Computed values

Within r2SCAN-D4//ωB97X-D3(BJ), the gas-phase dissociative electron attachment e⁻ + CH2SiH3 → SiH3⁻ + CH2 (parent molecule: silylmethyl radical) (remark: not checked against measurements) is found to have a 0 K thermochemical threshold energy of 2.69 eV.
Within r2SCAN-D4//ωB97X-D3(BJ), dissociative electron ionization of gaseous Cu(O2CH) to rearranged O2CH⁺ + Cu + 2e⁻ (remark: not checked against measurements) is found to have a 0 K thermochemical threshold energy of 11.12 eV.
the gas-phase dissociative ionization e⁻ + Sn(iPr)(NMe2)2 → Sn(iPr)(NMe2) + NMe2⁺ + 2 e⁻ was studied in r2SCAN-D4//ωB97X-D3(BJ) (remark: not checked against measurements; a ground state's spin is unsure; the ion is taken intact, though it has a lower isomer), where its 0 K thermochemical threshold energy equals 9.72 eV.
the gas-phase dissociative electron attachment e⁻ + AlH2Me → AlH2⁻ + CH3 was studied in B2GP-PLYP-D3(BJ)//ωB97X-D3(BJ) (remark: not checked against measurements), where its 0 K thermochemical threshold energy equals 2.50 eV.
Within PBE0-D3(BJ)//ωB97X-D3(BJ), the dipolar dissociation (DD) channel e⁻ + Mo(OH)4 → [OH]⁻ + [Mo(OH)3]⁺ + e⁻ (gas phase) (remark: not checked against measurements; a ground state's spin is unsure) is found to have a 0 K thermochemical threshold energy of 9.44 eV.
the gas-phase dissociative electron attachment e⁻ + tBu-dad → (CH3)3CNCHCHN + tBu⁻ (parent molecule: 1,4-di-tert-butyl-1,4-diazabutadiene) was studied in r2SCAN-D4//ωB97X-D3(BJ) (remark: not checked against measurements), where its 0 K thermochemical threshold energy equals 3.02 eV.
Within B2GP-PLYP-D3(BJ)//ωB97X-D3(BJ), the gas-phase dissociative ionization e⁻ + TiCp(NH2)2 → TiCp(NH2)⁺ + NH2 + 2 e⁻ (remark: not checked against measurements) is found to have a 0 K thermochemical threshold energy of 9.88 eV.
the gas-phase ion-pair formation e⁻ + AlHMe2 → AlMe2⁺ + H⁻ + e⁻ was studied in r2SCAN-D4//ωB97X-D3(BJ) (remark: not checked against measurements), where its 0 K thermochemical threshold energy equals 9.03 eV.